Computed values

RPA@r2SCAN gives Pt2In (I4/mmm) (at 15 GPa) a ΔH relative to P63/mmc of 58.73 meV/atom.